With r2SCAN, we obtain for an In atom (bonded to 6 O at 2.15 to 2.32 Å) in amorphous multicomponent oxide with In, Ga and Zn cations in a mole ratio of 3:2:1 (pristine, quenched model 3) (remark: such values missed their lab check, which had only other elements; a learned potential made the glass) a C_Q (e²qQ/h) of ¹¹⁵In of 116 MHz and a quadrupolar asymmetry parameter ηQ of 0.55.